vdW-DF3-opt2 run on Ti3In intermetallic (space group Pm-3m), (111) surface plane, 9.5-Å-thick slab finished: density of states within about 0.2 eV of the Fermi level = 1.615 states/eV per atom
OFR2 run on Ta2CN (space group P-6m2) finished: density of states within about 0.2 eV of the Fermi level = 0.519 states/eV per atom, mean Fermi velocity = 3.857 10⁵ m/s
DFT-r2SCAN run on Fe2Co5Ge (iron cobalt germanide) (space group Pbam), (100) surface plane, 4.9-Å-thick slab finished: density of states within about 0.2 eV of the Fermi level = 0.515 states/eV per atom, spin polarisation near the Fermi level = -36.87 %, largest spin moment on one atom = 3.220 μB
DFT-PBEsol run on CmPd3, (111)-oriented film, t ≈ 7 Å, Zr replacing the outermost Cm atoms finished: density of states within about 0.2 eV of the Fermi level = 0.506 states/eV per atom, spin polarisation near the Fermi level = 1.67 %, largest spin moment on one atom = 6.555 μB
MGGAC run on LaScAl2 intermetallic (space group P4/mmm), (110) surface plane, 12.5-Å-thick slab finished: density of states within about 0.2 eV of the Fermi level = 0.605 states/eV per atom
DFT-PBEsol run on V7Si (vanadium silicide) (space group I4/mmm), (100) surface plane, 4.2-Å-thick slab finished: density of states within about 0.2 eV of the Fermi level = 1.167 states/eV per atom
WC run on FeCo5Ni2 intermetallic (space group I4/mmm), (100) surface plane, 6.9-Å-thick slab finished: density of states within about 0.2 eV of the Fermi level = 1.351 states/eV per atom, spin polarisation near the Fermi level = -74.83 %, largest spin moment on one atom = 2.974 μB
WC run on BaPt2AsSb (space group P2_1/m), (010) surface plane, 9.3-Å-thick slab finished: density of states within about 0.2 eV of the Fermi level = 0.474 states/eV per atom
DFT (LDA) run on δ-titanium hydride (space group Fm-3m), (111) surface plane, 7.6-Å-thick slab (remark: doubtful: the average over energy may be far from the value at the Fermi level itself, and can even change the other way) finished: density of states within about 0.2 eV of the Fermi level = 0.765 states/eV per atom
DFT-PBEsol run on aluminum diboride (space group P6/mmm), (11-20) surface plane, 4.5-Å-thick slab finished: density of states within about 0.2 eV of the Fermi level = 0.316 states/eV per atom
DFT-PBEsol run on NdRh2P2 (neodymium rhodium phosphide) (space group P4/nmm) finished: density of states within about 0.2 eV of the Fermi level = 2.092 states/eV per atom, spin polarisation near the Fermi level = 74.19 %, largest spin moment on one atom = 2.966 μB
DFT-HSE06 run on AgCu2Al (space group Pmmn) finished: density of states within about 0.2 eV of the Fermi level = 0.274 states/eV per atom